Simulation summary

| formula | space group | system | method | result |
|---|---|---|---|---|
| C15 TaV2 | - | (001) biaxial strain, ε = -4.5% | DFT-LDA | near-Fermi-level density of states (DOS, window half-width ≈ 0.2 eV) 1.043 states/eV per atom |
| SrCaVO4 | I4mm, tetragonal | under +4.5% shear between [110] and [001] | DFT-LDA | near-Fermi-level density of states (DOS, window half-width ≈ 0.2 eV) 0.329 states/eV per atom; spin polarisation in the vicinity of the Fermi level 69.83 %; highest spin magnetic moment among all atomic sites 0.529 μ_B; strain energy per atom 5.677 meV/atom; σ_shear 3.417 GPa |
| Sn3SiC2 | P3m1, trigonal | at 3 gigapascals | DFT (PBE) | near-Fermi-level density of states (DOS, window half-width ≈ 0.2 eV) 0.334 states/eV per atom |
| CsCl-type HfRu | - | (110) biaxial strain, ε = -2% | DFT (PBEsol) | near-Fermi-level density of states (DOS, window half-width ≈ 0.2 eV) 0.224 states/eV per atom; strain energy per atom 15.72 meV/atom; average in-plane stress (tensile positive) -7.904 GPa |
| Zr2TiPdSi4 | Pm, monoclinic | +4.5% [001] uniaxial strain | r2SCAN meta-GGA | near-Fermi-level density of states (DOS, window half-width ≈ 0.2 eV) 0.389 states/eV per atom; strain energy per atom 8.243 meV/atom; σ_uniaxial (tensile > 0) 3.670 GPa |
| MgReSbBi | I4/mmm | - | optB88-vdW | near-Fermi-level density of states (DOS, window half-width ≈ 0.2 eV) 0.792 states/eV per atom |
| Zr2Se3Te | - | isolated sheet | DFT-LDA | near-Fermi-level density of states (DOS, window half-width ≈ 0.2 eV) 0.199 states/eV per atom |
| HfWSe2Te2 | - | sheet | DFT (PBEsol) | near-Fermi-level density of states (DOS, window half-width ≈ 0.2 eV) 0.568 states/eV per atom |
| TiMo2CrB4 | Amm2, orthorhombic | (100) biaxial strain, ε = +2% | DFT (PBEsol) | near-Fermi-level density of states (DOS, window half-width ≈ 0.2 eV) 0.564 states/eV per atom; spin polarisation in the vicinity of the Fermi level 5.85 %; highest spin magnetic moment among all atomic sites 0.388 μ_B |
| SrScSn2Si2 | Amm2, orthorhombic | (001) biaxial strain, ε = -1% | revTPSS | near-Fermi-level density of states (DOS, window half-width ≈ 0.2 eV) 0.433 states/eV per atom |
| Cu2AuIn2 | P3m1, trigonal | (10-10) biaxial strain, ε = -2% | r2SCAN meta-GGA | near-Fermi-level density of states (DOS, window half-width ≈ 0.2 eV) 0.244 states/eV per atom |
| Sr2TiIrO6 | I4/m | - | DFT (PBE) | near-Fermi-level density of states (DOS, window half-width ≈ 0.2 eV) 0.463 states/eV per atom |
| WRuIrCo | Pmmm, orthorhombic | +0.75% [100] uniaxial strain | r2SCAN meta-GGA | near-Fermi-level density of states (DOS, window half-width ≈ 0.2 eV) 0.486 states/eV per atom; avg. Fermi velocity vF 4.978 10⁵ m/s |
| eta-Cu2In | P63/mmc, hexagonal | - | DFT-LDA | near-Fermi-level density of states (DOS, window half-width ≈ 0.2 eV) 0.197 states/eV per atom |
| half-Heusler MgAuSn | - | - | PBEsol+SOC | near-Fermi-level density of states (DOS, window half-width ≈ 0.2 eV) 0.339 states/eV per atom; avg. Fermi velocity vF 9.625 10⁵ m/s |
| RuAg | P-6m2 | - | WC | near-Fermi-level density of states (DOS, window half-width ≈ 0.2 eV) 1.416 states/eV per atom; spin polarisation in the vicinity of the Fermi level -0.18 % |